Calculated properties

Q: What does HSE06 hybrid DFT give for CaLuZn [I4mm]?
A: The computed energy gap is 0.0 eV.